First-principles data

PBE+U run on beta-Mo2Bi2O9 (remark: the highest polar mode's) finished: νTO(Γ) = 898 cm⁻¹
PBE0 run on 1T-ZrSe2 in P-3m1 (remark: the highest polar mode's) finished: νTO(Γ) = 260 cm⁻¹
optB88-vdW run on rock-salt NaCl in Fm-3m finished: νTO(Γ) = 175 cm⁻¹; vs experiment: zone-centre TO phonon = 164.7 cm⁻¹ (NaCl structure, hyper-Raman)
r²SCAN+D4 run on orthorhombic neodymium gallium oxide (remark: the highest polar mode's) finished: νTO(Γ) = 606 cm⁻¹
r²SCAN+rVV10 run on M-type hexaferrite SrM (remark: the highest polar mode's) finished: νTO(Γ) = 672 cm⁻¹
PBEsol run on rutile SnO2 in P42/mnm (remark: the highest polar mode's) finished: νTO(Γ) = 576 cm⁻¹
r²SCAN+U run on Mn3O4 in I41/amd (remark: the highest polar mode's) finished: νTO(Γ) = 598 cm⁻¹
HSE06+D3 run on CuCrO2 in R-3m (remark: the highest polar mode's) finished: νTO(Γ) = 717 cm⁻¹
r²SCAN+rVV10 run on brucite MDH in P-3m1 (remark: the highest polar mode's) finished: νTO(Γ) = 3795 cm⁻¹
rVV10 run on B1 rubidium fluoride finished: νTO(Γ) = 165 cm⁻¹; vs experiment: zone-centre TO phonon = 154 cm⁻¹ (table mostly at 300 K)
r²SCANh run on rock-salt barium monoselenide in Fm-3m finished: νTO(Γ) = 108 cm⁻¹; vs experiment: zone-centre TO phonon = 100 cm⁻¹
r²SCAN0 run on zinc-blende InAs in F-43m finished: νTO(Γ) = 219 cm⁻¹; vs experiment: zone-centre TO phonon = 220 cm⁻¹ (298 K, X-ray thermal diffuse scattering)
revPBE+D3 run on chalcostibite copper antimony disulphide (remark: the highest polar mode's) finished: νTO(Γ) = 364 cm⁻¹
vdW-DF3-opt2 run on rock-salt burnt lime in Fm-3m finished: νTO(Γ) = 281 cm⁻¹; vs experiment: zone-centre TO phonon = 295 cm⁻¹
rVV10 run on cubic boron nitride finished: νTO(Γ) = 1001 cm⁻¹; vs experiment: zone-centre TO phonon = 1054.7 cm⁻¹ (cubic, zinc blende, 298 K, Raman scattering)
HSEsol run on PbF2 in Fm-3m finished: νTO(Γ) = 102 cm⁻¹; vs experiment: zone-centre TO phonon = 102 cm⁻¹ (fluorite, infrared-active F1u mode)
r2SCAN run on monoclinic digallium trisulfide (remark: the highest polar mode's) finished: νTO(Γ) = 405 cm⁻¹; vs experiment: Ga2S3 (γ, F-43m): zone-centre TO phonon = 315 cm⁻¹ (298 K, infrared reflectivity)
PBE+U run on spinel mercury thiochromite (remark: the highest polar mode's) finished: νTO(Γ) = 346 cm⁻¹
revPBE run on rock-salt RbI in Fm-3m finished: νTO(Γ) = 52.9 cm⁻¹; vs experiment: zone-centre TO phonon = 75.01 cm⁻¹ (rock salt)
optB86b-vdW run on fluorite CdF2 in Fm-3m finished: νTO(Γ) = 215 cm⁻¹; vs experiment: zone-centre TO phonon = 209 cm⁻¹ (fluorite, 298 K)
rev-vdW-DF2 run on CsCl-type thallium monochloride finished: νTO(Γ) = 55.5 cm⁻¹; vs experiment: zone-centre TO phonon = 63.7 cm⁻¹ (table mostly at 300 K)
r2SCAN run on B2 caesium iodide finished: νTO(Γ) = 57.0 cm⁻¹; vs experiment: zone-centre TO phonon = 64.2 cm⁻¹ (CsCl type, infrared absorption)
LDA run on bismuthinite (bismuth sulphide) (remark: the highest polar mode's) finished: νTO(Γ) = 291 cm⁻¹
r²SCAN+rVV10 run on Al2W3O12 in Pbcn (remark: the highest polar mode's) finished: νTO(Γ) = 1062 cm⁻¹